RbK3Cl4 (Pm-3m)
functional: DFT-PBEsol
volume: 31.8 Å³ per atom

wurtzite BP (P63mc)
functional: DFT (LDA)
hole mass (harmonic mean over directions): 0.368 m_e

GaBP2 (P3m1), biaxially strained by +3% in the (0001) plane
functional: MACE-MPA-0+D3(BJ) (machine-learned potential)
energy relative to the unstrained cell: 13.30 meV/atom
mean in-plane stress, positive in tension: 4.600 GPa

Ge3Si (P-4m2)
functional: GFN1-xTB (tight binding)
theoretical smallest direct gap: 0.267 eV